First-principles data

HgMgSe2 (Pmc2_1, no. 26)
functional: HSE06 hybrid DFT
longest distance from Hg to its first shell of neighbours: 2.674 Å

AuFrSe (Cmcm, no. 63)
functional: PBE0
computed smallest direct gap: 2.818 eV

AlBGa3N5 (R3m, no. 160)
functional: r2SCAN meta-GGA
remark: without LO-TO splitting
top optical phonon: 1109 cm⁻¹

PbSiSn2 (P-6m2, no. 187)
functional: r2SCAN+SOC
volume: 32.3 Å³ per atom

AgBaP (P6_3/mmc, no. 194)
functional: PBE0
computed smallest direct gap: 1.724 eV

Au2ScSi2 (I4/mmm, no. 139)
functional: optPBE-vdW
remark: without LO-TO splitting
top optical phonon: 511 cm⁻¹

Mg6ZnSe3Te4 (R3m)
functional: GGA-PBEsol
volume: 29.4 Å³ per atom

MgRhZr2 (P4mm, no. 99), +0.5% uniaxial strain along [110]
functional: r2SCAN meta-GGA
lowest optical phonon at the zone centre (negative if imaginary): 125.0 cm⁻¹

Hf2RuV (P4/mmm, no. 123)
functional: PBEsol+SOC
remark: not the ground state
net moment: 0.31 μB per atom

DyPdBi (F-43m)
functional: GGA-PBEsol
remark: not the ground state
volume: 24.5 Å³ per atom

MgPd5 (Cmmm)
functional: DFT-LDA
volume: 14.3 Å³ per atom

Ge5Sn (Imm2, no. 44), +3% biaxial strain in the (010) plane
functional: LDA+SOC
density of states within about 0.2 eV of the Fermi level: 0.070 states/eV per atom

Nb3Pt2V3 (R32, no. 155)
functional: SevenNet-0 (machine-learned potential)
elastic constant C44: 38.95 GPa
Poisson's ratio (Hill average): 0.416
longitudinal speed of sound in a polycrystal: 4.803 km/s
transverse speed of sound in a polycrystal: 1.819 km/s
elastic Debye temperature: 244.6 K

Mg2HgZnSe4 (P3m1)
functional: GGA-PBEsol
remark: doubtful
mean lattice thermal conductivity at 300 K: 2.486 W/(m K)
lattice thermal conductivity across the c axis at 300 K: 3.150 W/(m K)
lattice thermal conductivity along the c axis at 300 K: 1.159 W/(m K)
mean lattice thermal conductivity at 300 K with a single isotope of each element: 2.555 W/(m K)

BiSSbSeTe (Cm, no. 8)
functional: BEEF-vdW
volume: 31.5 Å³ per atom

NbPt3W2 (P4/mmm, no. 123)
functional: GGA-PBEsol
remark: doubtful
Drude plasma energy (along c): 5.168 eV
resistivity times mean free path, ρλ (along c): 11.54 10⁻¹⁶ Ω m²